First-principles data

Calculations on lateral Ge diffusion within the coincidence-lattice interface of Cu(111) on Ti-terminated TiN(111) (lattices matched 4:3 by surface cells, in-plane rotation 30°, TiN lattice strained to fit by -2.4% and -2.4%) with DFT-r2SCAN (remark: this method missed its lab check; an idealized interface; may depend on the cell's width) yield an activation energy in the easiest direction minus the bulk value of -0.32 eV and a ΔQ + E_seg for the direction of lowest activation energy, with ΔQ = Qgb − Q_bulk of -0.89 eV.